Calculated properties

Crystal; System; Theory; Remark; Result
the gas-phase reaction WCl5 + Si(OH)(OSiH3)3 → W(OSi(OSiH3)3)Cl4 + HCl; "second reactant: a molecular model of a lone silanol; surface modeled: silica"; PBE0-D3(BJ)//ωB97X-D3(BJ); "not checked against measurements; strong spin-orbit coupling is left out"; reaction enthalpy at 298 K -48.0 kJ/mol
gas-phase reaction HfCp2Me2 + HF → HfCpMe2F + CpH; -; ωB97M-V//PBE0-D3(BJ); not checked against measurements; "reaction enthalpy at 298 K -24.3 kJ/mol; Gibbs energy of reaction at 298 K and 1 bar -43 kJ/mol; Gibbs energy of reaction at 500 K and 1 bar -55 kJ/mol; Gibbs energy of reaction at 700 K and 1 bar -66 kJ/mol"